1. YPt$_{4}$Cu (F$\bar{4}$3m, #216): DFT-r2SCAN zz component of the Pt electric-field-gradient tensor in its principal axis system -19.8 ×10²¹ V/m², EFG asymmetry parameter η at the Pt site 0.00
2. Pt3AuB (R-3m): DFT-r2SCAN zz component of the B electric-field-gradient tensor in its principal axis system -0.36 ×10²¹ V/m², magnitude of the B quadrupole coupling constant 0.353 MHz, position of the highest-frequency peak in the boron NQR spectrum 0.176 MHz
3. RhPtIn$_{4}$ (P4/mmm, #123): DFT-r2SCAN zz component of the Pt electric-field-gradient tensor in its principal axis system 0.65 ×10²¹ V/m², EFG asymmetry parameter η at the Pt site 0.00
4. TiAuAl (P63/mmc): DFT-r2SCAN zz component of the Au electric-field-gradient tensor in its principal axis system 15.6 ×10²¹ V/m², EFG asymmetry parameter η at the Au site 0.01
5. CsLaHgCl$_{6}$ (P$\bar{3}$1c, #163): r2SCAN+rVV10 zz component of the La electric-field-gradient tensor in its principal axis system 0.156 ×10²¹ V/m²
6. AgAu$_{2}$AlTe$_{4}$ (I$\bar{4}$2m, #121): r2SCAN+rVV10 zz component of the Au electric-field-gradient tensor in its principal axis system -2.12 ×10²¹ V/m², EFG asymmetry parameter η at the Au site 0.00, magnitude of the Au quadrupole coupling constant 28.0 MHz, position of the highest-frequency peak in the gold NQR spectrum 14.0 MHz
7. HfZrTiIr (Imm2, #44): DFT-r2SCAN zz component of the Ir electric-field-gradient tensor in its principal axis system 20.5 ×10²¹ V/m², EFG asymmetry parameter η at the Ir site 0.07, magnitude of the Ir quadrupole coupling constant 405 MHz, position of the highest-frequency peak in the iridium NQR spectrum 203 MHz
8. AgAu$_{8}$Zn$_{6}$ (R$\bar{3}$, #148): DFT-r2SCAN zz component of the Ag electric-field-gradient tensor in its principal axis system 0.73 ×10²¹ V/m²
9. ErVO3 (Pnma): r2SCAN+U zz component of the V electric-field-gradient tensor in its principal axis system -6.39 ×10²¹ V/m², EFG asymmetry parameter η at the V site 0.34, magnitude of the V quadrupole coupling constant 8.03 MHz, position of the highest-frequency peak in the vanadium NQR spectrum 1.70 MHz
10. Pb$_{2}$IrF$_{8}$ (C2/m, #12): DFT-r2SCAN zz component of the Pb electric-field-gradient tensor in its principal axis system 15.9 ×10²¹ V/m², zz component of the Ir electric-field-gradient tensor in its principal axis system -38.3 ×10²¹ V/m², EFG asymmetry parameter η at the Ir site 0.62, magnitude of the Ir quadrupole coupling constant 755 MHz, position of the highest-frequency peak in the iridium NQR spectrum 401 MHz
11. Sr$_{6}$IrAu$_{2}$ (Pnnm, #58): DFT-r2SCAN zz component of the Ir electric-field-gradient tensor in its principal axis system 1.27 ×10²¹ V/m², EFG asymmetry parameter η at the Ir site 0.46, magnitude of the Ir quadrupole coupling constant 25.0 MHz, position of the highest-frequency peak in the iridium NQR spectrum 12.9 MHz, zz component of the Au electric-field-gradient tensor in its principal axis system 4.02 ×10²¹ V/m², EFG asymmetry parameter η at the Au site 0.19
12. Y$_{4}$IrPd$_{3}$ (Pmm2, #25): DFT-r2SCAN zz component of the Ir electric-field-gradient tensor in its principal axis system -14.9 ×10²¹ V/m², EFG asymmetry parameter η at the Ir site 0.18, magnitude of the Ir quadrupole coupling constant 294 MHz, position of the highest-frequency peak in the iridium NQR spectrum 148 MHz
13. Ti3IrGa2 (P4/mmm): DFT-r2SCAN zz component of the Ir electric-field-gradient tensor in its principal axis system -23.0 ×10²¹ V/m², EFG asymmetry parameter η at the Ir site 0.00, magnitude of the Ir quadrupole coupling constant 454 MHz, position of the highest-frequency peak in the iridium NQR spectrum 227 MHz
14. SrIr2Al3 (Cmcm): DFT-r2SCAN zz component of the Ir electric-field-gradient tensor in its principal axis system -31.4 ×10²¹ V/m², EFG asymmetry parameter η at the Ir site 0.04
15. Mn3Pt4Ga (I4/mmm): DFT-r2SCAN zz component of the Pt electric-field-gradient tensor in its principal axis system 13.0 ×10²¹ V/m², EFG asymmetry parameter η at the Pt site 0.85
16. SrMgTiPt$_{2}$ (I$\bar{4}$m2, #119): DFT-r2SCAN zz component of the Pt electric-field-gradient tensor in its principal axis system -26.4 ×10²¹ V/m², EFG asymmetry parameter η at the Pt site 0.33
17. ZrPtZn$_{2}$ (Cmcm, #63): DFT-r2SCAN zz component of the Pt electric-field-gradient tensor in its principal axis system -11.7 ×10²¹ V/m², EFG asymmetry parameter η at the Pt site 0.22
18. Mg$_{3}$Rh$_{2}$AuIn$_{3}$ (P$\bar{6}$2m, #189): DFT-r2SCAN zz component of the Au electric-field-gradient tensor in its principal axis system 20.6 ×10²¹ V/m², EFG asymmetry parameter η at the Au site 0.00, magnitude of the Au quadrupole coupling constant 272 MHz, position of the highest-frequency peak in the gold NQR spectrum 136 MHz
19. RuPt$_{2}$Au (R$\bar{3}$m, #166): DFT-r2SCAN zz component of the Au electric-field-gradient tensor in its principal axis system 4.87 ×10²¹ V/m², EFG asymmetry parameter η at the Au site 0.00, magnitude of the Au quadrupole coupling constant 64.4 MHz, position of the highest-frequency peak in the gold NQR spectrum 32.2 MHz
20. Hf$_{3}$Ti$_{2}$Ir$_{3}$ (P6$_{3}$/mcm, #193): DFT-r2SCAN zz component of the Hf electric-field-gradient tensor in its principal axis system -7.03 ×10²¹ V/m², magnitude of the Hf quadrupole coupling constant 573 MHz, position of the highest-frequency peak in the hafnium NQR spectrum 110 MHz
21. YFeIrO$_{6}$ (P$\bar{3}$1c, #163): r2SCAN+U zz component of the Ir electric-field-gradient tensor in its principal axis system 1.91 ×10²¹ V/m², EFG asymmetry parameter η at the Ir site 0.00
22. Hg$_{2}$CdS$_{3}$ (Cmc2$_{1}$, #36): r2SCAN+rVV10 zz component of the Hg electric-field-gradient tensor in its principal axis system 1.14 ×10²¹ V/m², EFG asymmetry parameter η at the Hg site 0.48, magnitude of the Hg quadrupole coupling constant 10.7 MHz, position of the highest-frequency peak in the mercury NQR spectrum 5.53 MHz
23. Sc2PtGa8 (P4/mmm): DFT-r2SCAN zz component of the Pt electric-field-gradient tensor in its principal axis system 5.40 ×10²¹ V/m², EFG asymmetry parameter η at the Pt site 0.00
24. CrPtB (Cmcm): DFT-r2SCAN zz component of the Pt electric-field-gradient tensor in its principal axis system -4.04 ×10²¹ V/m², EFG asymmetry parameter η at the Pt site 0.53
25. Ba$_{2}$IrPd$_{3}$Sb$_{4}$ (P$\bar{4}$m2, #115): DFT-r2SCAN zz component of the Ir electric-field-gradient tensor in its principal axis system 2.24 ×10²¹ V/m², EFG asymmetry parameter η at the Ir site 0.00
26. PrIrGe (Pnma, #62): DFT-r2SCAN zz component of the Ir electric-field-gradient tensor in its principal axis system -13.2 ×10²¹ V/m², EFG asymmetry parameter η at the Ir site 0.70, magnitude of the Ir quadrupole coupling constant 260 MHz, position of the highest-frequency peak in the iridium NQR spectrum 140 MHz
27. Rb$_{2}$Hg$_{2}$PdBr$_{2}$Cl$_{6}$ (C2/m, #12): r2SCAN+rVV10 zz component of the Hg electric-field-gradient tensor in its principal axis system -48.6 ×10²¹ V/m², EFG asymmetry parameter η at the Hg site 0.25
28. La$_{4}$CuAu$_{2}$Sb$_{8}$ (I$\bar{4}$2m, #121): r2SCAN+rVV10 zz component of the Au electric-field-gradient tensor in its principal axis system -2.93 ×10²¹ V/m², EFG asymmetry parameter η at the Au site 0.35, magnitude of the Au quadrupole coupling constant 38.8 MHz, position of the highest-frequency peak in the gold NQR spectrum 19.8 MHz
29. CaAuAs (P6$_{3}$/mmc, #194): DFT-r2SCAN zz component of the Au electric-field-gradient tensor in its principal axis system 41.9 ×10²¹ V/m², EFG asymmetry parameter η at the Au site 0.00
30. LiAcMgPt$_{2}$ (I$\bar{4}$m2, #119): DFT-r2SCAN zz component of the Pt electric-field-gradient tensor in its principal axis system -26.6 ×10²¹ V/m², EFG asymmetry parameter η at the Pt site 0.42
31. BaYAu$_{2}$Sb$_{2}$ (P$\bar{3}$m1, #164): r2SCAN+rVV10 zz component of the Au electric-field-gradient tensor in its principal axis system 25.7 ×10²¹ V/m², EFG asymmetry parameter η at the Au site 0.00, magnitude of the Au quadrupole coupling constant 340 MHz, position of the highest-frequency peak in the gold NQR spectrum 170 MHz
32. C12H8Cl2N2O2Os (Pc): r2SCAN+rVV10 zz component of the Os electric-field-gradient tensor in its principal axis system 36.6 ×10²¹ V/m², EFG asymmetry parameter η at the Os site 0.07, magnitude of the Os quadrupole coupling constant 762 MHz, position of the highest-frequency peak in the osmium NQR spectrum 381 MHz